Calculated properties

[PBEsol ΔSCF on r2SCAN+rVV10 geometries] clean W(110) surface, surface W atom (bonded to 10 W, and to Br of the adsorbate; level with the adsorbate-free surface's top heavy atom; one of 2 alike) beside reacted HBr (split into Br (on W) and H (on W)), θ = 0.88 nm⁻² (remark: its lab check passed, but had no case like this; other products may be lower): core-level W 4f7/2 binding energy (from the Fermi level, calibrated to one measured line) = 31.23 eV, core-level W 4f7/2 binding-energy shift (relative to the substrate's own line) = -0.16 eV